formula	case	method	remark	result
bare copper(111)	reaction HfI4 → HfI3* + I* at a full inhibitor layer of acetic acid (bound by AcOH → C2H3O2* + ½ H2; 6.7 per nm²), 1.48 nm² periodic slab, gas held at 10 Pa	transition-state theory on rev-vdW-DF2//r²SCAN+rVV10	not checked against measurements; a higher saddle may lie on the way; from a constrained structure, not a true saddle; the inhibitors move aside, over an unknown barrier; the top may be a constrained point on the way into the layer; with estimated vibrations	log10 of the net rate per site in s⁻¹, ignoring competing reactions (150 °C) -8.1; log10 of the net rate per site in s⁻¹, ignoring competing reactions (250 °C) -6.9; log10 of the net rate per site in s⁻¹, ignoring competing reactions (350 °C) -6.1
bare cobalt(0001)	reaction [C5H7O2]* + Hf(NMe2)4 → NMe2* + [C5H7O2]Hf(NMe2)3* (Hf(NMe2)4 = tetrakis(dimethylamido)hafnium) at a full inhibitor layer of acetylacetone (enol) (bound by Hacac → C5H7O2* + ½ H2; 2.7 per nm²), less one molecule per cell,, 1.47 nm² periodic slab, gas held at 10 Pa	transition-state theory on r²SCAN+rVV10	not checked against measurements; from a constrained structure, not a true saddle; the product can fall back, so it assumes a further step that takes 1 s; with estimated vibrations	log10 of the net rate per site in s⁻¹, ignoring competing reactions (150 °C) -10.0; log10 of the net rate per site in s⁻¹, ignoring competing reactions (250 °C) -11.6; log10 of the net rate per site in s⁻¹, ignoring competing reactions (350 °C) -12.7
bare ruthenium(0001)	reaction C6H15O3Si* + H2O → Si(nPr)(OMe)3 + OH* at a full inhibitor layer of trimethoxy(propyl)silane (bound by Si(nPr)(OMe)3 → SiC6H15O3* + ½ H2; 1.9 per nm²), 1.57 nm² periodic slab, gas held at 10 Pa	transition-state theory on rev-vdW-DF2//r²SCAN+rVV10	r2SCAN+rVV10 missed its lab check on layers' densities and losses; the loss may only thin the layer	log10 of the net rate per site in s⁻¹, ignoring competing reactions (150 °C) -7.5; log10 of the net rate per site in s⁻¹, ignoring competing reactions (250 °C) -6.0; log10 of the net rate per site in s⁻¹, ignoring competing reactions (350 °C) -5.0; log10 of the net rate per site in s⁻¹, ignoring competing reactions (450 °C) -4.2
amorphous SiO2 surface bearing 4.1 OH groups per nm²	reaction RuCpEt(CO)2 → Ru(C5H5)Et(CO)* + CO (RuCpEt(CO)2 = dicarbonyl(cyclopentadienyl)(ethyl)ruthenium) at a full inhibitor layer of (dimethylamino)trimethylsilane (bound by SiMe3(NMe2) + H* → SiC3H9* + C2H7N; 2.8 per nm²), less one molecule per cell,, 1.45 nm² periodic slab, gas held at 10 Pa	transition-state theory on optB88-vdW//r²SCAN+rVV10	not checked against measurements; one patch of a glass that a learned potential made; the slab has a lower form; with estimated vibrations	log10 of the net rate per site in s⁻¹, ignoring competing reactions (150 °C) -17.6; log10 of the net rate per site in s⁻¹, ignoring competing reactions (250 °C) -14.4; log10 of the net rate per site in s⁻¹, ignoring competing reactions (350 °C) -12.2
bare molybdenum(110)	reaction Hf(NMe2)4 → C8H23HfN4* + H* (by C-H scission; Hf(NMe2)4 = tetrakis(dimethylamido)hafnium) at a full inhibitor layer of butanethiol (bound by BuSH → C4H9S* + ½ H2; 5.9 per nm²), 1.54 nm² periodic slab, gas held at 10 Pa	transition-state theory on optB88-vdW//r²SCAN+rVV10	not checked against measurements; from a constrained structure, not a true saddle; the final products' energy is unknown; the inhibitors move aside, over an unknown barrier; with estimated vibrations	log10 of the net rate per site in s⁻¹, ignoring competing reactions (150 °C) -72.3; log10 of the net rate per site in s⁻¹, ignoring competing reactions (250 °C) -59.7; log10 of the net rate per site in s⁻¹, ignoring competing reactions (350 °C) -51.1
bare tungsten(110)	reaction AlMe2(OiPr) → AlMe(OiPr)* + Me* (AlMe2(OiPr) = isopropoxodimethylaluminium) at a full inhibitor layer of acetic acid (bound by AcOH → C2H3O2* + ½ H2; 7.4 per nm²), less one molecule per cell,, 1.48 nm² periodic slab, gas held at 10 Pa	transition-state theory on rev-vdW-DF2//r²SCAN+rVV10	not checked against measurements; from a constrained structure, not a true saddle; the inhibitors move aside, over an unknown barrier; with estimated vibrations	log10 of the net rate per site in s⁻¹, ignoring competing reactions (150 °C) -19.9; log10 of the net rate per site in s⁻¹, ignoring competing reactions (250 °C) -16.6; log10 of the net rate per site in s⁻¹, ignoring competing reactions (350 °C) -14.4
clean TiN(100)	reaction [C2H3O2]* + Ru(C6H6)(chd) → [C2H3O2]Ru(C6H6)* + chd (Ru(C6H6)(chd) = (benzene)(1,3-cyclohexadiene)ruthenium) at a full inhibitor layer of acetic acid (bound by AcOH → C2H3O2* + ½ H2; 5.6 per nm²), 1.78 nm² periodic slab, gas held at 10 Pa	transition-state theory on optB88-vdW//r²SCAN+rVV10	not checked against measurements; a higher saddle may lie on the way; a spectator ligand has slipped on or left its metal; from a constrained structure, not a true saddle; the constraint may raise the top; with estimated vibrations	log10 of the net rate per site in s⁻¹, ignoring competing reactions (150 °C) -45.3; log10 of the net rate per site in s⁻¹, ignoring competing reactions (250 °C) -36.9; log10 of the net rate per site in s⁻¹, ignoring competing reactions (350 °C) -31.1
amorphous Si3N4 with 4.3 NH2 and 4.3 NH per nm²	reaction [CH3O3S]* + HfCl4 → Cl* + [CH3O3S]HfCl3 at a full inhibitor layer of methanesulfonic acid (bound by MeSO3H + NH2* → CH3SO3* + NH3; 3.4 per nm²), less one molecule per cell,, 1.16 nm² cell, gas at 10 Pa	transition-state theory on HSE06-D3(BJ)//r²SCAN+rVV10	not checked against measurements; its edge-sharing tetrahedra may be unusually reactive; one patch of a glass that a learned potential made; the slab has a lower form; with estimated vibrations	log10 of the net rate per site in s⁻¹, ignoring competing reactions (150 °C) -10.3; log10 of the net rate per site in s⁻¹, ignoring competing reactions (250 °C) -6.6; log10 of the net rate per site in s⁻¹, ignoring competing reactions (350 °C) -5.7